Computed values

hydroxylated α-Al2O3(0001), with 15.3 bridging OH per nm², reaction O-H* + O-Al(acac)2* → (O)2Al(acac)* + Hacac (later ligand exchange; following O-H* + Al(acac)3 → O-Al(acac)2* + Hacac; the grafted Al is bonded to one O and two OH of the surface), 1.37 nm² cell by HSE06-D3(BJ)//r2SCAN+rVV10 (remark: not checked against measurements) → reaction energy ΔE with the products at infinite separation 1.83 eV, E_rxn to the separated products, at the best site found 1.09 eV, ΔEr to the adsorbed state, before desorption 0.47 eV, ΔE for desorption of the volatile product 1.36 eV
Hf0.5Zr0.5O2 (polar orthorhombic, No. 29) doped with Ba and Ta on 3.12% and 6.25% of the cation sites respectively, stress-free, one quasi-random Zr15Hf14Ta2BaO64 cell, uniform polarization reversal with the polar and spacer layers swapping roles by PBEsol (remark: not checked against measurements) → energy barrier to polarisation reversal, ΔEb 52.6 meV per formula unit, energy of the switched state relative to the initial state, with the dopant sites unchanged 0.4 meV per formula unit, ferroelectric polarization Ps along c, half of the total reversal 2P_s 54.2 μC cm⁻²
ZnTe [F-43m], interstitial H at the perfect screw dislocation, Burgers vector 1/2⟨110⟩, line along ⟨110⟩, lowest core structure found, one defect per 17.3 Å of line by r2SCAN (remark: not checked against measurements) → +1/-1 charge-state transition energy at the dislocation core, referenced to the bulk valence band edge 0.51 eV, ε(+1/-1) − E_VBM in the bulk 0.82 eV
surface obtained by adding 8.4 Cl atoms per nm² to the bare (100) face of TiN, recoil ejection of TiCl from the surface, kick along the outward normal to the group TiCl as a whole, which has 5 Ti-N bonds to the surface and whose Ti lies 2.21 Å below the highest atom, 0.71 nm² cell at 0 K, one trajectory after a recoil of 10.87 eV by r2SCAN molecular dynamics → change in potential energy ΔU at t = 10.25 fs 0.67 eV, change in potential energy ΔU at t = 21.51 fs 1.94 eV, change in potential energy ΔU at t = 33.32 fs 3.38 eV, change in potential energy ΔU at t = 46.19 fs 3.95 eV, change in potential energy ΔU at t = 60.48 fs 4.02 eV, change in potential energy ΔU at t = 74.55 fs 4.27 eV
reactant adduct of the vapor-phase abstraction step IrCl(CO)3 + CH3 → Ir(CO)3 + CH3Cl, doublet by r2SCAN-D4//ωB97X-D3(BJ) (remark: not checked against measurements; strong spin-orbit coupling is left out) → ΔH(298 K) relative to separated reactants -80.5 kJ/mol
gaseous AlH3(NMe3), name: trihydrido(trimethylamine)aluminium by binary-encounter-Bethe (BEB) theory on G0W0 levels//ωB97X-D3(BJ) (remark: this method missed its lab check) → total electron ionization (EI) cross-section maximum 15.5 Å²
AuAl2 [Fm-3m], Zn dissolved, rich limits set by the pure elements or spontaneous vacancies, ignoring other compounds by RPBE on r2SCAN geometries (remark: the same calculation in r2SCAN missed its lab check) → activation energy for Al-vacancy-mediated diffusion at equilibrium under Au-rich conditions, referenced to the most stable site 1.73 eV, equilibrium activation energy Q for diffusion via Al vacancies in the Al-rich limit, measured from its lowest-energy site 2.50 eV
amorphous Ta2O5 with a surface OH density of 4.7 nm⁻², Ta atom (in Cl3Ta; bonded to 3 Cl, and to 3 O of the surface) of the adsorbed product of the step O-H* + O-TaCl4* → (O)2TaCl3* + HCl (earlier: TaCl5 binds at O-H and loses Cl as HCl), coverage 0.79 per nm² by PBEsol ΔSCF on r2SCAN+rVV10 geometries (remark: not checked against measurements; one small patch, and a learned potential made the glass; the surface is metastable, as it has a lower form; the product may have lower forms; less sure for a transition metal in a compound) → Ta 4f7/2 CLS relative to Ta coordinated to 5 Cl in an isolated TaCl5 molecule -3.18 eV
C-type La2O3, S replacing O by G0W0 from r2SCAN + r2SCAN relaxation energies (remark: r2SCAN misplaces the host's 4f levels; the host's gap may be too narrow; not converged with the cell's size; not checked against measurements) → (0/2+) charge transition level above the VBM 1.83 eV
Ga vacancy with added H near the interface of Al2O3 on GaN(0001), 0.8 Å into the GaN from interface 1, the Ga face, (0001), of GaN against Al2O3 by r2SCAN (remark: one site in one model; one charge is only metastable; includes a wider rearrangement of the stack; a broken-symmetry spin state; the same calculation in HSE06 missed its lab check) → ε(+1/0) − E_VBM, GaN -0.19 eV
GaN(10-10) (bare), band of the antisymmetric N-C stretch of CH3 bonded to N (mixed with the rock of CH3 bonded to N; the lower in wavenumber of 2 such; 3 modes per cell) at the reacting site after the step Hf(NMe2)4 → Hf(NMe2)3* + NMe2*, 1.0 nm² cell by PBEsol (remark: not checked against measurements; the product may have lower forms) → integrated IR absorption intensity per cell, polarised along the surface normal 0.1 km/mol
hydroxylated monoclinic HfO2(-111), with 2.3 terminal OH and 2.3 bridging OH per nm², Si atom (bonded to 2 H and N, and to 2 O of the surface) of intact adsorbed SiH3(NMe2), coverage 0.76 per nm² by PBEsol ΔSCF on r2SCAN+rVV10 geometries (remark: not checked against measurements) → core-level Si 2p3/2 binding-energy shift (relative to Si bonded to 3 H and N in gaseous SiH3(NMe2)) -0.59 eV
model of the nitrided SiO2–4H-SiC(11-20) interface, Si atom (bonded to 1 H at 1.49 Å and 4 O at 1.67 to 1.75 Å; bonded to the added H; 3.5 Å into the amorphous SiO2 from the interface) at interstitial H (charge -1; 3.5 Å into the amorphous SiO2 from the interface) in a stack by HSE06 ΔSCF (remark: atoms' shifts narrowly missed their lab check; one small model of the interface; the frozen core made Si's shifts 12% too large in test molecules; includes this model's interface dipole) → Si 2p binding energy minus its average over interior sites of the 4H-SiC without the defect 0.60 eV
interstitial O near the interface of SiO2 on Si(110), 3.2 Å into the amorphous SiO2 from interface 1, bonded to 2 Si at charge 0, bonded to 1 H + 1 Si at charge -2 by HISS (remark: one site in one model; one charge is only metastable; its rebonding leaves an atom further out short of a bond; the same calculation in HSE06 missed its lab check) → thermodynamic transition level ε(0/-1) relative to the Si valence band maximum 2.06 eV
acetylacetone (enol) adsorbed on fluorinated bixbyite Y2O3(111), with 9.3 F per nm², coverage 0.52 per nm², intact by RPBE-D3//r2SCAN+rVV10 (remark: not checked against measurements; one of several forms of this termination; at best metastable, as a reacted form is lower in r2SCAN+rVV10) → electronic adsorption energy ΔE_ads, exothermic negative -0.42 eV
zircon (ZrSiO4), N replacing O next to N replacing O, charge 0 by r2SCAN → Bader charge of one Zr atom 2.0 Å from the defect center 2.61 e, Bader charge of one Si atom 2.1 Å from the defect center 3.15 e, Bader charge of one Si atom 2.2 Å from the defect center 3.15 e, Bader charge of one O atom 2.5 Å from the defect center -1.49 e, Bader charge of one O atom 2.6 Å from the defect center -1.49 e, Bader charge of one Zr atom 2.7 Å from the defect center 2.71 e